Formula, Symmetry, System, Theory, Remark, Result
Cu5NiPt2, Pmmm, -, mBEEF, -, N(E) within ~0.4 eV of EF 0.793 states/eV per atom
Al4InZn3Sr2, P-4m2, "neutral In on the Al site (site 2 of 3), 30-atom supercell", PBEsol, -, N(E) within ~0.4 eV of EF 0.321 states/eV per atom
Al6CoRh2Ru3, C2/m, -, r²SCAN+SOC, "doubtful: the average over energy may be far from the value at the Fermi level itself, and can even change the other way", N(E) within ~0.4 eV of EF 0.380 states/eV per atom
Pd3PtSe8, C2/m, "neutral interstitial Pt, 36-atom supercell", HSE06, -, N(E) within ~0.4 eV of EF 0.256 states/eV per atom
Cu3Ba2O5, C2/m, "substitutional Zn on the Cu site (4-fold site), 1-in-15 replacement", PBEsol, -, N(E) within ~0.4 eV of EF 0.321 states/eV per atom
GaFeHf4, P4/mcc, "substitutional Al on the Ga site, 1-in-4 replacement", HSE03, -, N(E) within ~0.4 eV of EF 0.734 states/eV per atom
AlTa3C2 MAX phase, -, "substitutional Mg on the Al site, 12.5% Mg-doped", PBEsol, -, N(E) within ~0.4 eV of EF 0.242 states/eV per atom
GaCoFeRu, F-43m, "substitutional Zn on the Co site, 12.5% Zn-doped", optPBE-vdW, -, N(E) within ~0.4 eV of EF 0.634 states/eV per atom; spin polarisation near the Fermi level 2.41 %; net spin magnetic moment per cell 34.92 Bohr magnetons; maximum local spin moment 2.846 Bohr magnetons
Al2Ti5C3, R-3m, -, v2-sregTM, -, N(E) within ~0.4 eV of EF 0.342 states/eV per atom
V4CP2N, P-3m1, -, mBEEF, -, N(E) within ~0.4 eV of EF 0.594 states/eV per atom
hafnium disilicide, C2/c, "substitutional Ga on the Si site (next to 4 Hf and 4 Si), 1-in-20 replacement", PBEsol, -, N(E) within ~0.4 eV of EF 0.223 states/eV per atom
Ag6La2Ca, P6/mmm, "substitutional Zr on the La site, 1-in-6 replacement", PBEsol, -, N(E) within ~0.4 eV of EF 0.708 states/eV per atom